DFT results

Tc–Re pair (neutral atoms, isolated), lowest electronic state found, unrestricted calculation / scalar-relativistic r2SCAN / number of spin-up minus spin-down electrons with the atoms 1.1 Å apart: 2 / number of spin-up minus spin-down electrons with the atoms 1.2 Å apart: 2 / number of spin-up minus spin-down electrons with the atoms 1.3 Å apart: 2 / number of spin-up minus spin-down electrons with the atoms 1.4 Å apart: 2 / number of spin-up minus spin-down electrons with the atoms 1.5 Å apart: 2 / number of spin-up minus spin-down electrons with the atoms 1.6 Å apart: 2